Computed values

Sr2IrO4 [I4/mmm]
functional: GGA-PBEsol
density ρ: 7.542 g/cm³
average nearest-neighbor distance ⟨d_NN⟩: 2.102 Å
unit-cell edge length a: 3.893 Å
unit cell dimension c: 12.54 Å
mean bond length between the Ir site and its 6 nearest neighbours: 1.979 Å
observed: a = 3.89, c = 12.92 Å (K2MgF4 type)

CaPb5SnGeO2 [Amm2]
functional: GGA-PBEsol
density ρ: 9.007 g/cm³
average nearest-neighbor distance ⟨d_NN⟩: 2.533 Å
unit-cell edge length a: 5.092 Å
b: 9.180 Å
mean bond length between the Pb site and its 2 nearest neighbours: 2.600 Å

LuSbN2F2 [P-4m2, #115]
functional: GGA-PBE
density ρ: 7.790 g/cm³
average nearest-neighbor distance ⟨d_NN⟩: 2.096 Å
unit-cell edge length a: 3.655 Å
unit cell dimension c: 5.786 Å
mean bond length between the Sb site and its 4 nearest neighbours: 2.130 Å

Cd3SSeTe [Cc, #9]
functional: GGA-PBE
density ρ: 5.233 g/cm³
average nearest-neighbor distance ⟨d_NN⟩: 2.640 Å
unit-cell edge length a: 7.643 Å
b: 13.27 Å
unit cell dimension c: 7.641 Å
interaxial angle β in the conventional cell: 109.4 °

cubic CsMnF3 [Pm-3m, #221]
functional: GGA-PBEsol
remark: not the ground state
density ρ: 5.126 g/cm³
average nearest-neighbor distance ⟨d_NN⟩: 2.326 Å
unit-cell edge length a: 4.297 Å
mean bond length between the Mn site and its 6 nearest neighbours: 2.148 Å
observed: a = 4.331 Å (cubic perovskite (CsMnF3 II), high-pressure phase quenched to ambient conditions)

In2AsN [Cm, #8]
functional: GGA-PBEsol
density ρ: 6.336 g/cm³
average nearest-neighbor distance ⟨d_NN⟩: 2.282 Å
unit-cell edge length a: 6.788 Å
b: 11.63 Å
unit cell dimension c: 6.342 Å
interaxial angle β in the conventional cell: 90.16 °

MnAl [Pm-3m, #221]
functional: GGA-PBE
remark: not the ground state
density ρ: 5.174 g/cm³
average nearest-neighbor distance ⟨d_NN⟩: 2.575 Å
unit-cell edge length a: 2.974 Å
mean bond length between the Al site and its 8 nearest neighbours: 2.575 Å
observed: a = 2.98 Å (CsCl type); MnAl (τ (L1_0), P4/mmm): density = 5.2 g/cm³

Hg2CuSn [Fm-3m, #225]
functional: GGA-PBE
density ρ: 10.84 g/cm³
average nearest-neighbor distance ⟨d_NN⟩: 3.073 Å
unit-cell edge length a: 7.098 Å
mean bond length between the Hg site and its 8 nearest neighbours: 3.073 Å